Calculated properties

## gaseous PH2(OSiMe3)⁺, doublet, cation of: (trimethylsiloxy)phosphine
ωB97X-D3(BJ) results
P-H distance (center to ligand): 1.412 Å
P-O distance: 1.524 Å
H-P-H angle: 109 degrees
smallest H-P-O angle: 109 degrees
largest H-P-O angle: 113 degrees

## gaseous PH2F
PBE0-D3(BJ) results
P-H distance (centre to ligand): 1.425 Å
P-F distance (centre to ligand): 1.608 Å
intrinsic atomic orbital charge on the central P: 0.57 e
Bader charge on the central P: 1.85 e

## gaseous PH2(NCO), name: (isocyanato)phosphine
ωB97X-D3(BJ) results
P-H distance (center to ligand): 1.416 Å
P-N distance: 1.712 Å
H-P-H angle: 93 degrees
H-P-N angle: 97 degrees

## gaseous PH2(SiMe3)
PBE0-D3(BJ) results
P-H distance (centre to ligand): 1.421 Å
P-Si distance (centre to ligand): 2.267 Å
intrinsic atomic orbital charge on the central P: -0.18 e
Bader charge on the central P: 0.39 e

## gaseous PHBr, name: bromohydridophosphorus
ωB97X-D3(BJ) results
P-H distance: 1.420 Å
P-Br distance: 2.194 Å
Br-P-H angle: 95 degrees

## gaseous PH2Me, name: methylphosphine
ωB97X-D3(BJ) results
P-H distance (center to ligand): 1.416 Å
P-C distance: 1.850 Å
C-P-H angle: 98 degrees
H-P-H angle: 94 degrees

## gaseous PH2(tBu)
PBE0-D3(BJ) results
P-H distance (centre to ligand): 1.422 Å
P-C distance (centre to ligand): 1.873 Å
intrinsic atomic orbital charge on the central P: 0.15 e
Bader charge on the central P: 1.43 e

## gaseous PHMe⁺, singlet, cation of: hydrido(methyl)phosphorus
ωB97X-D3(BJ) results
P-H distance (center to ligand): 1.422 Å
P-C distance: 1.748 Å
C-P-H angle: 97 degrees